Formula  System  Functional  Remark  Saddle-point distance R(H···C) of the bond formed in the reaction [Å]  Saddle-point distance R(In···O) of the bond formed in the reaction [Å]  TS bond length of the scissile O-H bond [Å]  TS bond length of the scissile In-C bond [Å]  Transition-state ν_imag (lower bound) [1/cm]
α-cristobalite SiO2(101) surface with 4.9 single silanol groups/nm²  reaction Y-O-H* + InMe3 → Y-O-InMe2* + CH4 (next cycle's ligand exchange; following O-H* + YCp3 → O-Y(C5H5)2* + CpH and then O-Y(C5H5)2* + H2O → O-Y(C5H5)(OH)* + CpH and then O-Y(C5H5)(OH)* + H2O → O-Y(OH)2* + CpH; the grafted Y is bonded to three O and one OH of the surface), 1.63 nm² cell  r2SCAN+rVV10  a surface group had already gained or lost an atom, unlike in the equation; the reference surface relaxed to a lower form; the starting fragment isn't quite the equation's  1.42  2.22  1.23  2.47  1310